First-principles data

TaC (Fm$\bar{3}$m), solute Pt atoms, rich conditions defined by equilibrium with the elemental solids or by vacancy formation energies falling to zero, other intermetallic or compound phases disregarded by PBEsol on r2SCAN geometries (remark: the same calculation in r2SCAN missed its lab check) → activation energy for C-vacancy-mediated diffusion at equilibrium under Ta-rich conditions, referenced to the most stable site 3.23 eV, Q (V_C mechanism, equilibrium, C-rich, from the most stable site) 3.79 eV
MoC (P$\bar{6}$m2), solute Ru atoms, rich conditions defined by equilibrium with the elemental solids or by vacancy formation energies falling to zero, other intermetallic or compound phases disregarded by r2SCAN meta-GGA (remark: this method missed its lab check; may not be converged with the cell's size; this route is in doubt) → activation energy for C-vacancy-mediated diffusion at equilibrium under Mo-rich conditions, referenced to the most stable site 8.98 eV, Q (V_C mechanism, equilibrium, C-rich, from the most stable site) 10.26 eV
TiC (Fm$\bar{3}$m), solute Ag atoms, rich conditions defined by equilibrium with the elemental solids or by vacancy formation energies falling to zero, other intermetallic or compound phases disregarded by optB86b-vdW on r2SCAN geometries (remark: the same calculation in r2SCAN missed its lab check) → activation energy for C-vacancy-mediated diffusion at equilibrium under Ti-rich conditions, referenced to the most stable site 2.93 eV, Q (V_C mechanism, equilibrium, C-rich, from the most stable site) 3.79 eV
WC (P$\bar{6}$m2), solute Ag atoms, rich conditions defined by equilibrium with the elemental solids or by vacancy formation energies falling to zero, other intermetallic or compound phases disregarded by r2SCAN meta-GGA (remark: this method missed its lab check; this route is in doubt) → activation energy for C-vacancy-mediated diffusion at equilibrium under W-rich conditions, referenced to the most stable site 9.24 eV, Q (V_C mechanism, equilibrium, C-rich, from the most stable site) 10.62 eV